DFT results

Formula  Case  Theory  Remark  Quadrupole coupling C_Q of ¹⁷O [MHz]
amorphous-phase InGaZnO4  O atom (bonded to 1 In, 1 Ga and 2 Zn; 3.00 Å from the defect) at an O vacancy holding one H (charge +1; as H on metal; the missing O was bonded to 1 In, 1 Ga and 1 Zn; nearest metals Ga at 2.0 Å, In at 2.3 Å, Zn at 2.5 Å, Ga at 2.8 Å and Ga at 3.2 Å)  HSE06 on r²SCAN geometries  such values missed their lab check; a learned potential made the glass  -3.19